First-principles data

We ran DFT (LDA) on a neutral P-on-In antisite defect (next to 4 P) in Al4In2P5Sb [P3m1] (36-atom host supercell, chemical potentials taken from the elemental phases) (remark: doubtful: it includes the strain energy of another functional's geometry) and found that its defect formation energy is 2.14 eV.
When the (110) facet of AgScLa2 [P4mm] (film thickness 5.0 Å) is calculated with hybrid DFT (HSE06) (remark: doubtful: it includes the strain energy of another functional's geometry), the surface energy is 0.75 J/m2.
We ran PET-MAD-S 1.6 (machine-learned potential) on Hg2Zn2Cd2S3Se3 [Cm] and found that its energy of formation is -0.64 eV/atom.
We ran GW (G0W0@r2SCAN) on TlGeF2Br [P21/m] and found that its calculated smallest direct gap is 4.391 eV.
We ran DFT (LDA) on a neutral Al-on-In antisite defect in ordered In0.5Al0.5S [Pnma] (32-atom host supercell, chemical potentials taken from the elemental phases) (remark: doubtful: it includes the strain energy of another functional's geometry) and found that its defect formation energy is 0.65 eV.
We ran DFT (r2SCAN) on a neutral Au vacancy (site 1 of 5) in PtAu15 [P-6m2] (32-atom cell, Pt-rich) and found that its defect formation energy is 0.29 eV.
When La-site Hf (site 1 of 2) in SnZnLa [P63/mmc] (1 in every 12 substituted) is calculated with DFT (r2SCAN), the lattice constant a is 4.560 Å, the lattice constant c is 17.11 Å, the mean distance from the doped site to its 12 nearest neighbours is 3.414 Å and the change in volume per atom is -2.341 %.
We ran DFT (PBEsol) on NiPtHf2Si2 [R3m] and found that its lowest optical phonon at the zone centre (negative if imaginary) is 90.94 cm⁻¹.